Calculated properties

crystal & symmetry & system & theory & result \\
\hline
WMo$_2$S$_4$Te$_2$ & Cm, #8 & 2D sheet, 1L nanosheet & rVV10 & electron affinity (EA) 4.00 eV \\
Ca2La3Sn3 & P63/mcm & - & optPBE-vdW & electronic density of states near the Fermi level (within about 0.4 eV) 0.560 states/eV per atom \\